Calculated properties

Compound & Space group & Method & Remark & Result & observed \\
\hline
PtRh$_{2}$Mg$_{5}$ & Pbam & DFT (r2SCAN) & - & reflectance (450 nm) 56 %; reflectance (550 nm) 54 %; reflectance (633 nm) 55 %; reflectance (650 nm) 55 % & - \\
IrMgLa$_{2}$O$_{6}$ & P2$_{1}$/c & DFT (r2SCAN) & - & elastic constant (C11) 256 GPa; elastic constant (C12) 129 GPa; elastic constant (C13) 122 GPa; elastic constant (C22) 211 GPa; elastic constant (C23) 99.8 GPa; elastic constant (C33) 277 GPa & - \\
V12WSn3 & Pmmm & DFT (r2SCAN) & - & net magnetic moment 0.00 μB/atom & - \\
Ni$_{5}$Y & P6/mmm & DFT (r2SCAN) & metallic, and in good metals electrons carry most of the heat & bulk over shear modulus 2.09; longitudinal sound speed 5.80 km/s; transverse sound speed 3.13 km/s; mean sound speed 3.50 km/s; Debye temperature 440 K; minimum lattice thermal conductivity 1.2 W/(m K) & Debye temperature 449.8 K (Haucke compound, polycrystal, calorimetric, low-temperature calorimetry) \\
AlNiAu$_{2}$ & P4mm & DFT (r2SCAN) & - & states at Fermi level with spin-orbit coupling 0.35 per eV per atom & - \\
Eu3NpO7 & P-1 & DFT (r2SCAN) & - & net magnetic moment 1.73 μB/atom & - \\
RhSc$_{3}$O & I4/mcm & DFT (r2SCAN) & - & absorption of a small sphere in water (400 to 700 nm) 15 μm²/μm³; absorption of a small sphere in water (700 to 1350 nm) 9.3 μm²/μm³ & - \\
Au$_{5}$Sr$_{2}$Ge & I4mm & DFT (r2SCAN) & - & quadrupole coupling size (Ge) 7.26 MHz; highest NQR line (Ge) 1.21 MHz & - \\
La4AgIn & P21/m & DFT (r2SCAN) & - & formation energy -0.32 eV/atom & - \\
Sn$_{2}$SeS$_{3}$ & R$\bar{3}$m & r2SCAN+rVV10 & - & mean Bader basin volume (Sn) 14.9 Å³; mean Bader basin volume (Se) 30.9 Å³; mean Bader basin volume (S) 28.2 Å³ & - \\
PuPaTl$_{2}$Se$_{4}$ & P2/m & r2SCAN+rVV10 & - & states at the Fermi level per eV per atom of its element (Se 4p) 0.028 & - \\
Zn$_{2}$BaSi$_{2}$ & I4/mmm & DFT (r2SCAN) & - & absorption of a small sphere in water (400 to 700 nm) 10 μm²/μm³; absorption of a small sphere in water (700 to 1350 nm) 5.0 μm²/μm³ & - \\